First-principles data

TiTaRuAl (Pmmm) was studied in HISS, where its volume equals 15.2 Å^3/atom.
Within DFT (LDA), hexagonal TaRh₃ (P6₃/mmc, #194) (with the lattice vectors of WRh₃) is found to have a DOS within ~0.2 eV of E_F of 0.641 states/eV per atom.
tetragonal HfWSn (I4/mmm, #139) was studied in PET-MAD-S 1.6 (machine-learned potential), where its E_form equals -0.01 eV/atom.
hexagonal BaSi₂ (P6₃/mmc, #194) was studied in DFT-PBEsol, where its electrical resistivity at 300 K equals 28.3 μΩ·cm.
tetragonal TiMoNiAu (P4mm, #99) was studied in LAK, where its volume equals 15.6 Å^3/atom.
orthorhombic Cs₂VI₃F (Immm, #71) was studied in DFT-PBEsol (remark: without LO-TO splitting), where its ω_max(Γ) equals 282 cm-1.
Within DFT-HSE06, zinc blende HgSe (biaxial ε_∥ = -1%, (111) plane) is found to have an elastic strain energy of 1.773 meV per atom and a mean in-plane stress σ_∥ (positive = tensile) of -0.890 GPa.
Within optB88-vdW, orthorhombic NaScH₄ (Cmcm, #63) is found to have an E_form of -0.26 eV/atom.
monoclinic PoTeSe₄ (C2, #5) was studied in r²SCAN+D3(BJ), where its volume equals 29.1 Å^3/atom.
monoclinic Ga₂S₂Te (Cc, #9) (uniaxially strained by +3% along [100]) was studied in GW (G₀W₀@PBEsol), where its calculated bandgap equals 2.78 eV.
In experiments on Fe3O4 (Fd-3m), the saturation moment per atom is 0.57 μB (magnetite, approximate value). Within PBEsol+SOC, cubic Fe₃O₄ (Fd-3m, #227) (remark: doubtful: the run may have ended in a false, metastable or unconverged electronic or spin state) is found to have a net spin moment of 0.86 μ_B/atom.
orthorhombic Co₂Sn₃Pb (Fmm2, #42) (P = 4 GPa) was studied in DFT-PBEsol (remark: without LO-TO splitting), where its ω_max(Γ) equals 232 cm-1.